[DFT (r2SCAN)] Am₄O₉Y [No. 44]: plasma energy ħω_p = 1.15 eV, rms band velocity at the Fermi level = 1.10 ×10⁵ m/s, product of electrical resistivity ρ and carrier mean free path λ = 46.5 ×10⁻¹⁶ Ω m², min. plasma freq. = 0.48 eV, maximum plasma energy ħω_p = 1.77 eV, ρ0λ along the best axis = 20.7 ×10⁻¹⁶ Ω m²
[r²SCAN+rVV10] F₆HPt [No. 12]: hole mass along the b-axis = 5.6 mₑ, mh* (10° from a) = 6.1 mₑ, hole effective mass at 10° from the normal to the ab plane = 24 mₑ